Calculations on C bound to the Zr vacancy in ZrB2 (zirconium boride) (space group P6/mmm) (3 B around C, host B atoms off their lattice positions, vacancy creation counted, CH4 precursor with H2 by-product, pure Zr reference) with r2SCAN (remark: not checked against measurements) yield a dissolution energy neglecting zero-point vibrations of 10.00 eV and a ZPE-corrected solution energy of 9.44 eV.
With optB88-vdW//rev-vdW-DF2, we obtain for Al(CH3)2(Cp)* ⟶ Al(CH3)2* + (Cp)* on Al/Ru-terminated RuAl (110) (remark: the same calculation in rev-vdW-DF2 missed its lab check; an adsorbate's ring lies on the surface, and has nearly left its metal; further bonds break past the saddle) an intrinsic activation energy of the surface step, from the adsorbed reactant of 0.43 eV.
Calculations on gaseous VCl3(NiPr2) (name: trichloro(diisopropylamido)vanadium) with binary-encounter-Bethe (BEB) theory on Hartree-Fock orbitals with an ωB97M-V threshold (remark: not checked against measurements; its ionization threshold is unsure) yield a maximum total electron-impact ionization cross section of 28.5 Å² and an electron energy at which the ionization cross section peaks of 76 eV.
With DD-r2SCAN, we obtain for a complex of an O-site vacancy and F on the O site in alpha-aluminum(III) oxide (total magnetization (μB): 0 for q = +3, 1 for q = +2, metastable minimum for q = +2) (remark: the pair isn't bound at some charges) a mass-weighted displacement ΔQ between charge states +3 and +2 of 2.09 amu^½ Å and a maximum displacement of any atom between the q = +3 and q = +2 geometries of 0.23 Å.
With rev-vdW-DF2//r2SCAN+rVV10, we obtain for the etch step (*N)2(*NH)Si(SH) + HF(g) → (*N)2(*NH)SiF + H2S(g) (HF replacing SH) on β-Si3N4(0001) (NH2: 6.0 nm⁻², NH: 6.0 nm⁻²) (simulation cell of 1.50 nm²) (remark: r2SCAN+rVV10 missed its lab check on barriers) a forward barrier from the adsorbed state of 1.93 eV.
Calculations on H interstitial in amorphous In-Ga-Zn-O (In:Ga:Zn = 1:4:1) (structure 2, 174 atoms per cell) with HISS + transition-state theory with r2SCAN prefactors (remark: a learned potential made the glass; the activation energy is too high, to judge by measurements) yield a log10 D0 (cm²/s), q = +1, 100–400 °C of -1.5.
Calculations on the band of the Mo-Cl stretch of Cl bonded to Mo (mixed with the skeletal bend at Mo bonded to Cl and three O; one mode per cell) at the reacting site after the step O-SiMe3* + MoO2Cl2 → O-MoO2Cl* + SiMe3Cl (earlier: SiMe3(NMe2) binds at O-H and loses NMe2 as HNMe2) on α-cristobalite SiO2(101) with 4.9 single silanols per nm² (1.6 nm² cell) with PBEsol (remark: such values missed their lab check in r2SCAN+rVV10; the product may have lower forms; less sure, as it couples to atoms that were held) yield a harmonic vibrational frequency of 428 cm⁻¹.
With HSE06, we obtain for F on C's site next to Mg on Si's site in 4H-SiC (space group P63mc) (4H polytype, charge 0, spin 1/2, on the hexagonal site of C and the quasi-cubic site of Si, about C1 symmetry, nucleus: C with 4 Si at 1.85 to 1.90 Å, 1.85 Å from the atom with the most spin) (remark: this charge is never the stable one) a smallest-magnitude principal component of the carbon-13 HFC tensor of 8.65 MHz, a middle principal component of the carbon-13 HFC tensor (ordered by magnitude) of 8.83 MHz, a largest-magnitude principal value of the ¹³C hyperfine tensor of 23.0 MHz and a core contribution to A_iso(¹³C) of -3.78 MHz.
With DD-PBE0 on HSE06 geometries, we obtain for Co on the Ti site in rutile titanium(IV) oxide (charge +2, spin 3/2, about Cs symmetry, nucleus: Co with 6 O at 1.81 to 1.91 Å, part of the defect, 1.83 Å from the atom with the most spin) (remark: transition-metal guests' couplings missed their lab check; a lower, rearranged state exists; the orbital term is left out, and may be large) an A_iso(⁵⁹Co) of -64.5 MHz and an anisotropic ⁵⁹Co hyperfine parameter b (A∥ = a + 2b) of -21.4 MHz.
With HSE06-D3(BJ)//r2SCAN+rVV10 with a ωB97M-V cluster correction, we obtain for the etch step (*Ge)SiH2(OH) + H(g) → *Ge• + SiH3(OH)(g) (H• breaking the last Si-Ge back bond, from the Si side) on Ge(111) terminated with one H per outermost Ge atom (surface area of 1.25 nm² per cell) (remark: not checked against measurements) a reactant adsorption energy before reaction (negative means binding) of 0.07 eV, a reaction energy at infinite separation of both reactants and products of -1.11 eV, a ΔE from separated reactants to adsorbed products, prior to desorption of -1.41 eV and an E_des of the gaseous product of 0.29 eV.
Calculations on the transition state for diffusion of H into the Rh(100) surface (the most weakly bound atom of an adsorbed layer of 15.5 H atoms/nm² (9 per cell), with the others left on the surface, between its most stable site up to 2.15 Å deep and that 2.15 to 4.3 Å deep) with rev-vdW-DF2 yield a largest H-induced displacement of a host atom (all H atoms in the cell combined) of 0.14 Å and a H-induced host strain energy (supercell total for all H atoms) of 0.38 eV.
Calculations on subsurface interstitial F under the Ti(0001) surface (1.9 F atoms/nm², most stable site up to 2.15 Å deep) with rev-vdW-DF2 (remark: this method missed its lab check on pure metals; magnetic, but relaxed without spin) yield an absorption energy E_abs of F referenced to HF(g) − 1/2 H2(g) (negative when exothermic) of -0.40 eV and an E − E(F on surface) of 2.52 eV.